Simulation summary

Compound & Symmetry & Case & Functional & Relaxation volume of the defect with charge +1, electron chemical potential at the VBM [Å3] & Defect relaxation volume in charge state +1 at EF = E_CBM [Å3] & Linear strain dependence of the formation energy under in-plane biaxial tension on (001), defect charge +1, Fermi level pinned at the valence band edge [meV/%] & Minimum ∂E_form/∂ε over orientations, uniaxial tension along [110] with lateral relaxation, charge state +1, Fermi level at Ev [meV/%] & Upper limit over orientations of the formation energy vs. tensile strain slope, uniaxial stress along [110], charge +1, Fermi energy at the valence band edge [meV/%] \\
\hline
C & Fd-3m & N on C's site next to Sn on C's site, in its lowest form at each charge & r2SCAN meta-GGA & 16.6 & 17.4 & -833 & -426 & -396 \\